Relaxed structures from a DFT study of interstitial Ar at the 90° Shockley partial in Si (Fd-3m)

They can include metastable forms and reference structures, such as a clean host or a free molecule. Learned potentials proposed many of the starting structures, and made any amorphous part.

The defect in the dipole's cell (ArSi576, charge -2), relaxed in r2SCAN:
577
Lattice="18.8433 -18.9121 -0.0004 21.0148 18.9121 -0.0003 0 0 15.3992" pbc="T T T"
Si 16.45 -13.025 0.026
Si 23.09 -12.988 0.04
Si 18.664 -12.22 0.029
Si 25.259 -12.147 0.041
Si 11.921 -9.878 0.017
Si 25.228 -9.813 0.002
Si 7.477 -6.658 0.036
Si 9.709 -5.795 0.035
Si 38.135 -0.383 0.034
Si 35.919 0.381 0.02
Si 32.927 6.627 0.018
Si 26.249 9.058 0
Si 28.489 9.857 0.016
Si 15.173 12.21 0.011
Si 21.765 12.212 0.018
Si 23.98 13 0.032
Si 19.464 16.164 0.047
Si 21.021 -16.155 0.074
Si 16.542 -15.387 0.062
Si 9.703 -3.377 0.059
Si 5.086 -2.747 0.086
Si 2.531 0.404 0.138
Si 35.342 2.697 0.069
Si 8.651 2.904 0.126
Si 4.35 3.571 0.088
Si 23.892 15.36 0.064
Si 4.775 -0.388 0.228
Si 9.104 0.625 0.518
Si 11.364 0.635 1.431
Si 15.729 -0.398 1.711
Si 13.145 -3.482 1.827
Si 15.441 -2.747 1.832
Si 22.318 -0.39 1.83
Si 28.583 -0.428 1.835
Si 17.983 0.395 1.788
Si 24.545 0.414 1.829
Si 18.268 2.745 1.835
Si 11.775 2.919 1.79
Si 13.987 3.606 1.815
Si 15.264 -12.294 1.941
Si 15.262 -9.902 1.916
Si 21.945 -9.846 1.924
Si 28.531 -9.771 1.881
Si 17.498 -9.094 1.914
Si 10.807 -9.043 1.942
Si 24.139 -9.029 1.922
Si 17.537 -6.723 1.882
Si 24.155 -6.684 1.895
Si 30.769 -6.747 1.887
Si 10.825 -6.635 1.949
Si 13.081 -5.866 1.876
Si 19.768 -5.92 1.884
Si 26.358 -5.898 1.883
Si 32.929 -5.847 1.922
Si 19.872 -3.557 1.856
Si 26.419 -3.554 1.873
Si 32.883 -3.468 1.943
Si 28.623 -2.801 1.881
Si 22.101 -2.747 1.863
Si 31.594 2.649 1.936
Si 24.915 2.754 1.873
Si 20.503 3.547 1.857
Si 27.212 3.496 1.882
Si 34.031 5.766 1.945
Si 14.051 5.947 1.853
Si 20.623 5.905 1.881
Si 27.308 5.871 1.906
Si 29.572 6.625 1.933
Si 16.255 6.718 1.871
Si 22.855 6.701 1.894
Si 9.692 6.822 1.87
Si 29.598 9.028 1.942
Si 16.281 9.065 1.898
Si 22.897 9.063 1.917
Si 11.918 9.844 1.881
Si 18.487 9.849 1.91
Si 25.129 9.849 1.929
Si 18.461 12.199 1.935
Si 20.656 13.01 1.946
Si 17.706 -16.167 1.982
Si 19.899 -15.363 1.994
Si 19.79 -13.007 1.956
Si 21.985 -12.2 1.959
Si 6.325 -5.886 1.966
Si 6.26 -3.513 2.001
Si 35.155 -2.893 1.959
Si 8.479 -2.65 2.018
Si 36.127 -0.8 2.033
Ar 33.423 -0.011 1.979
Si 30.743 0.379 1.954
Si 39.085 0.389 2.031
Si 5.45 2.772 2.024
Si 34.01 3.344 1.958
Si 7.574 3.672 2.038
Si 7.516 6.005 1.971
Si 25.113 12.219 1.954
Si 20.559 15.368 1.972
Si 22.76 16.158 1.994
Si 1.477 -0.39 2.065
Si 5.834 0.424 2.183
Si 8.106 -0.309 2.376
Si 12.371 -0.303 3.428
Si 14.659 0.407 3.611
Si 12.027 -2.649 3.742
Si 19.042 -0.404 3.73
Si 14.988 2.753 3.733
Si 10.773 3.769 3.74
Si 18.625 -9.866 3.842
Si 25.226 -9.817 3.849
Si 14.157 -9.076 3.836
Si 20.838 -9.063 3.843
Si 27.421 -9.034 3.808
Si 14.19 -6.689 3.803
Si 20.863 -6.706 3.815
Si 27.42 -6.714 3.801
Si 29.639 -6.028 3.79
Si 16.441 -5.917 3.802
Si 23.073 -5.899 3.817
Si 29.637 -3.722 3.784
Si 16.539 -3.551 3.765
Si 23.159 -3.546 3.796
Si 18.795 -2.759 3.779
Si 25.369 -2.753 3.798
Si 25.496 -0.396 3.797
Si 21.282 0.406 3.767
Si 27.687 0.368 3.797
Si 28.265 2.684 3.845
Si 21.578 2.756 3.787
Si 17.208 3.544 3.762
Si 23.834 3.553 3.805
Si 17.317 5.902 3.792
Si 23.953 5.914 3.823
Si 10.78 6.076 3.783
Si 19.536 6.695 3.808
Si 26.207 6.683 3.837
Si 12.998 6.755 3.783
Si 13.002 9.077 3.804
Si 19.576 9.051 3.833
Si 15.191 9.874 3.814
Si 21.79 9.851 3.845
Si 15.165 12.217 3.836
Si 21.023 -16.158 3.926
Si 16.529 -15.394 3.885
Si 16.441 -13.032 3.867
Si 23.089 -12.99 3.889
Si 18.657 -12.227 3.87
Si 25.259 -12.15 3.889
Si 11.919 -9.883 3.86
Si 7.477 -6.658 3.887
Si 9.709 -5.796 3.885
Si 9.703 -3.378 3.909
Si 31.75 -2.804 3.905
Si 5.089 -2.747 3.938
Si 35.323 2.69 3.869
Si 30.605 3.412 3.926
Si 4.351 3.57 3.938
Si 30.667 5.812 3.89
Si 32.922 6.621 3.869
Si 26.248 9.061 3.855
Si 28.49 9.856 3.871
Si 21.766 12.211 3.868
Si 17.375 12.949 3.89
Si 23.981 13 3.882
Si 17.3 15.274 3.929
Si 23.895 15.36 3.913
Si 19.449 16.161 3.897
Si 38.065 -0.398 3.979
Si 2.538 0.403 4.002
Si 35.815 0.364 4.039
Si 8.649 2.904 3.977
Si 4.78 -0.39 4.086
Si 31.066 -0.565 4.223
Si 9.102 0.625 4.369
Si 11.361 0.635 5.282
Si 28.965 -0.633 5.452
Si 15.729 -0.398 5.565
Si 17.983 0.394 5.648
Si 11.773 2.919 5.64
Si 28.52 -9.779 5.731
Si 30.732 -6.759 5.727
Si 17.549 -6.706 5.733
Si 24.151 -6.7 5.743
Si 13.083 -5.866 5.724
Si 19.779 -5.91 5.737
Si 26.354 -5.93 5.728
Si 19.879 -3.55 5.712
Si 26.399 -3.598 5.718
Si 13.146 -3.482 5.676
Si 28.608 -2.922 5.702
Si 15.442 -2.747 5.683
Si 22.11 -2.743 5.725
Si 22.322 -0.389 5.715
Si 24.548 0.418 5.744
Si 18.267 2.745 5.688
Si 24.914 2.759 5.742
Si 20.503 3.547 5.715
Si 13.984 3.607 5.665
Si 14.049 5.947 5.704
Si 20.622 5.905 5.735
Si 16.252 6.722 5.714
Si 9.687 6.815 5.72
Si 16.277 9.069 5.737
Si 11.902 9.835 5.726
Si 17.701 -16.168 5.824
Si 19.892 -15.357 5.835
Si 13.085 -13.045 5.792
Si 19.786 -13.004 5.801
Si 15.312 -12.232 5.787
Si 21.982 -12.203 5.806
Si 15.288 -9.86 5.765
Si 21.941 -9.85 5.772
Si 17.518 -9.07 5.763
Si 10.812 -9.043 5.791
Si 24.135 -9.04 5.771
Si 10.828 -6.636 5.797
Si 6.326 -5.886 5.817
Si 32.912 -5.947 5.771
Si 32.85 -3.612 5.807
Si 35.004 -2.783 5.817
Si 31.937 2.669 5.812
Si 27.206 3.512 5.774
Si 34.178 3.494 5.799
Si 27.307 5.882 5.773
Si 7.512 6.002 5.821
Si 29.57 6.644 5.811
Si 22.854 6.701 5.751
Si 29.599 9.04 5.802
Si 22.897 9.063 5.77
Si 18.489 9.833 5.768
Si 25.13 9.848 5.785
Si 18.47 12.176 5.803
Si 25.114 12.218 5.805
Si 20.659 13.001 5.798
Si 20.569 15.358 5.819
Si 22.766 16.148 5.847
Si 6.262 -3.513 5.852
Si 8.48 -2.649 5.869
Si 1.5 -0.401 5.928
Si 34.614 -0.441 5.894
Si 39.137 0.402 5.906
Si 5.449 2.77 5.874
Si 7.573 3.67 5.889
Si 32.301 0.321 6
Si 5.839 0.424 6.035
Si 8.109 -0.309 6.229
Si 12.371 -0.304 7.277
Si 28.083 0.289 7.509
Si 14.655 0.408 7.459
Si 29.649 -3.72 7.644
Si 16.541 -3.546 7.617
Si 23.198 -3.528 7.647
Si 18.797 -2.755 7.633
Si 25.42 -2.733 7.643
Si 12.028 -2.649 7.591
Si 19.046 -0.401 7.592
Si 25.758 -0.39 7.576
Si 21.29 0.405 7.639
Si 28.39 2.651 7.646
Si 14.984 2.754 7.583
Si 21.581 2.755 7.644
Si 17.202 3.548 7.609
Si 10.774 3.77 7.591
Si 17.312 5.906 7.638
Si 10.779 6.077 7.633
Si 12.995 6.761 7.633
Si 16.566 -15.361 7.739
Si 16.46 -13.002 7.718
Si 23.088 -12.989 7.738
Si 18.674 -12.21 7.722
Si 25.258 -12.149 7.74
Si 11.93 -9.865 7.714
Si 18.638 -9.849 7.693
Si 25.227 -9.815 7.701
Si 14.167 -9.061 7.687
Si 20.851 -9.05 7.694
Si 27.422 -9.031 7.662
Si 7.479 -6.654 7.739
Si 14.194 -6.679 7.655
Si 20.882 -6.692 7.665
Si 27.425 -6.71 7.658
Si 29.645 -6.026 7.653
Si 16.446 -5.91 7.653
Si 23.096 -5.884 7.667
Si 9.712 -5.796 7.734
Si 35.371 2.742 7.733
Si 30.731 3.38 7.731
Si 23.838 3.551 7.67
Si 30.713 5.792 7.723
Si 23.955 5.913 7.679
Si 32.951 6.647 7.72
Si 19.532 6.692 7.661
Si 26.21 6.682 7.701
Si 19.576 9.045 7.688
Si 12.999 9.083 7.653
Si 26.251 9.06 7.711
Si 15.198 9.853 7.667
Si 21.788 9.851 7.696
Si 28.49 9.863 7.726
Si 15.171 12.186 7.69
Si 21.767 12.209 7.719
Si 17.356 12.996 7.708
Si 23.982 12.999 7.733
Si 17.271 15.347 7.736
Si 19.449 16.154 7.741
Si 21.017 -16.156 7.77
Si 9.706 -3.378 7.757
Si 31.793 -2.865 7.756
Si 5.092 -2.746 7.788
Si 38.009 -0.399 7.771
Si 35.759 0.391 7.762
Si 8.651 2.904 7.827
Si 4.348 3.57 7.786
Si 23.898 15.357 7.764
Si 4.791 -0.388 7.941
Si 2.548 0.407 7.854
Si 31.385 -0.573 8.062
Si 9.116 0.626 8.213
Si 11.368 0.636 9.133
Si 29.215 -0.57 9.396
Si 15.719 -0.397 9.413
Si 13.145 -3.48 9.527
Si 15.439 -2.745 9.534
Si 22.432 -0.388 9.533
Si 17.967 0.399 9.493
Si 24.716 0.391 9.54
Si 18.259 2.75 9.536
Si 11.776 2.92 9.49
Si 13.985 3.611 9.516
Si 13.107 -13.024 9.647
Si 15.329 -12.214 9.641
Si 15.299 -9.845 9.616
Si 21.952 -9.839 9.623
Si 28.522 -9.778 9.583
Si 17.528 -9.058 9.614
Si 10.815 -9.038 9.642
Si 24.147 -9.023 9.622
Si 30.738 -6.755 9.589
Si 17.559 -6.695 9.582
Si 24.174 -6.677 9.596
Si 10.828 -6.632 9.649
Si 32.93 -5.971 9.623
Si 13.083 -5.862 9.576
Si 19.791 -5.9 9.586
Si 26.379 -5.889 9.583
Si 19.896 -3.541 9.558
Si 26.459 -3.545 9.573
Si 28.686 -2.852 9.567
Si 22.133 -2.735 9.569
Si 24.971 2.742 9.573
Si 20.494 3.547 9.56
Si 27.281 3.456 9.591
Si 27.338 5.844 9.609
Si 20.62 5.902 9.582
Si 14.047 5.952 9.554
Si 29.594 6.626 9.641
Si 16.253 6.717 9.568
Si 22.849 6.705 9.597
Si 9.688 6.816 9.571
Si 29.607 9.03 9.644
Si 16.279 9.06 9.593
Si 22.897 9.065 9.617
Si 11.903 9.838 9.582
Si 18.481 9.852 9.607
Si 25.127 9.854 9.631
Si 18.452 12.204 9.63
Si 20.652 13.002 9.642
Si 17.706 -16.153 9.674
Si 19.902 -15.354 9.688
Si 19.793 -12.997 9.654
Si 21.989 -12.194 9.657
Si 6.327 -5.88 9.665
Si 32.883 -3.646 9.657
Si 6.267 -3.51 9.699
Si 35.025 -2.765 9.661
Si 8.486 -2.649 9.717
Si 1.453 -0.399 9.746
Si 34.782 -0.401 9.722
Si 39.059 0.402 9.7
Si 31.993 2.659 9.66
Si 5.451 2.771 9.722
Si 34.207 3.519 9.66
Si 7.574 3.672 9.738
Si 7.512 6.004 9.671
Si 25.117 12.221 9.653
Si 20.557 15.357 9.667
Si 22.755 16.15 9.687
Si 32.554 0.34 9.818
Si 5.863 0.428 9.878
Si 8.127 -0.308 10.074
Si 12.371 -0.303 11.129
Si 14.653 0.409 11.312
Si 12.027 -2.648 11.444
Si 19.058 -0.4 11.412
Si 21.31 0.403 11.432
Si 14.985 2.755 11.433
Si 10.775 3.77 11.441
Si 18.642 -9.845 11.544
Si 14.17 -9.058 11.539
Si 20.855 -9.046 11.544
Si 27.426 -9.022 11.512
Si 14.196 -6.677 11.505
Si 20.888 -6.687 11.515
Si 27.434 -6.698 11.51
Si 29.65 -5.999 11.513
Si 16.448 -5.908 11.501
Si 23.103 -5.876 11.517
Si 29.684 -3.687 11.512
Si 16.543 -3.545 11.464
Si 23.213 -3.519 11.494
Si 18.801 -2.753 11.474
Si 25.434 -2.708 11.494
Si 25.818 -0.368 11.473
Si 28.212 0.27 11.47
Si 28.414 2.645 11.519
Si 21.587 2.754 11.475
Si 17.202 3.549 11.463
Si 23.846 3.547 11.483
Si 17.312 5.908 11.494
Si 23.957 5.91 11.512
Si 10.779 6.076 11.484
Si 19.532 6.693 11.504
Si 26.212 6.679 11.52
Si 12.995 6.762 11.486
Si 19.576 9.046 11.523
Si 12.998 9.085 11.509
Si 26.251 9.059 11.547
Si 15.201 9.847 11.524
Si 21.787 9.851 11.542
Si 15.177 12.178 11.549
Si 21.019 -16.153 11.624
Si 16.573 -15.356 11.599
Si 16.465 -12.997 11.572
Si 23.09 -12.986 11.589
Si 18.678 -12.205 11.575
Si 25.26 -12.144 11.59
Si 11.933 -9.863 11.565
Si 25.232 -9.809 11.551
Si 7.478 -6.652 11.583
Si 9.71 -5.795 11.586
Si 9.705 -3.378 11.61
Si 31.832 -2.837 11.573
Si 5.091 -2.746 11.631
Si 38.042 -0.394 11.635
Si 35.381 2.745 11.599
Si 30.746 3.377 11.564
Si 4.349 3.573 11.636
Si 30.724 5.79 11.563
Si 32.958 6.651 11.572
Si 28.489 9.866 11.561
Si 21.767 12.21 11.563
Si 17.359 12.994 11.557
Si 23.982 12.999 11.578
Si 17.274 15.345 11.582
Si 23.897 15.357 11.606
Si 19.453 16.155 11.597
Si 31.444 -0.528 11.664
Si 2.55 0.407 11.666
Si 35.805 0.397 11.655
Si 8.651 2.904 11.676
Si 4.791 -0.387 11.761
Si 9.112 0.626 12.068
Si 11.366 0.637 12.984
Si 15.732 -0.397 13.257
Si 17.986 0.396 13.329
Si 24.601 0.41 13.333
Si 11.776 2.921 13.341
Si 28.522 -9.776 13.433
Si 17.554 -6.7 13.432
Si 24.168 -6.682 13.446
Si 30.734 -6.744 13.447
Si 13.083 -5.864 13.426
Si 19.784 -5.904 13.433
Si 26.372 -5.898 13.435
Si 26.439 -3.559 13.421
Si 13.147 -3.481 13.376
Si 19.888 -3.545 13.403
Si 28.658 -2.874 13.441
Si 15.442 -2.746 13.381
Si 22.121 -2.738 13.408
Si 22.36 -0.386 13.361
Si 18.269 2.747 13.382
Si 24.931 2.752 13.406
Si 20.505 3.548 13.401
Si 27.223 3.495 13.398
Si 13.986 3.609 13.366
Si 14.05 5.949 13.404
Si 20.622 5.906 13.427
Si 27.315 5.871 13.44
Si 16.253 6.722 13.424
Si 22.855 6.701 13.44
Si 9.688 6.818 13.421
Si 11.901 9.846 13.436
Si 18.49 9.835 13.448
Si 17.708 -16.159 13.53
Si 19.899 -15.351 13.544
Si 13.102 -13.031 13.502
Si 19.792 -12.997 13.508
Si 15.325 -12.221 13.496
Si 21.988 -12.195 13.509
Si 15.295 -9.851 13.468
Si 21.95 -9.841 13.474
Si 17.524 -9.063 13.465
Si 10.813 -9.041 13.492
Si 24.144 -9.026 13.473
Si 10.829 -6.634 13.5
Si 32.927 -5.964 13.476
Si 6.325 -5.885 13.515
Si 32.876 -3.64 13.489
Si 6.259 -3.513 13.549
Si 35.024 -2.789 13.514
Si 29.181 -0.594 13.513
Si 32.535 0.359 13.521
Si 39.164 0.413 13.509
Si 31.98 2.676 13.497
Si 34.203 3.512 13.524
Si 7.512 6.004 13.521
Si 29.572 6.648 13.459
Si 29.599 9.042 13.481
Si 16.279 9.068 13.453
Si 22.897 9.063 13.464
Si 25.129 9.849 13.476
Si 18.472 12.177 13.46
Si 25.113 12.219 13.502
Si 20.661 13.001 13.489
Si 20.57 15.357 13.518
Si 22.768 16.148 13.532
Si 8.479 -2.649 13.567
Si 1.519 -0.399 13.579
Si 34.759 -0.434 13.574
Si 5.448 2.772 13.572
Si 7.573 3.671 13.587
Si 5.833 0.425 13.727
Si 8.108 -0.308 13.922
Si 12.375 -0.303 14.977
Si 31.137 -0.562 15.117
Si 27.801 0.345 15.201
Si 14.662 0.407 15.157
Si 16.539 -3.55 15.313
Si 23.176 -3.537 15.342
Si 18.795 -2.758 15.322
Si 25.389 -2.739 15.337
Si 12.027 -2.648 15.291
Si 19.045 -0.403 15.266
Si 25.573 -0.384 15.284
Si 21.287 0.406 15.287
Si 28.286 2.676 15.329
Si 14.989 2.754 15.281
Si 21.581 2.756 15.328
Si 30.616 3.423 15.34
Si 17.209 3.545 15.31
Si 23.838 3.55 15.337
Si 10.774 3.771 15.29
Si 17.317 5.904 15.342
Si 10.781 6.077 15.332
Si 12.998 6.759 15.333
Si 18.63 -9.86 15.395
Si 14.158 -9.073 15.389
Si 20.844 -9.057 15.394
Si 27.422 -9.027 15.363
Si 14.191 -6.687 15.356
Si 20.871 -6.7 15.364
Si 27.424 -6.706 15.363
Si 29.641 -6.013 15.382
Si 16.442 -5.916 15.351
Si 23.082 -5.891 15.365
Si 29.643 -3.704 15.381
Si 31.77 -2.813 15.373
Si 30.672 5.819 15.381
Si 23.955 5.911 15.365
Si 19.536 6.696 15.356
Si 26.209 6.679 15.374
Si 13.003 9.081 15.354
Si 19.576 9.052 15.38
Si 15.195 9.869 15.383
Si 21.789 9.852 15.393
Si 17.382 12.949 15.381
Si 17.316 15.275 15.396
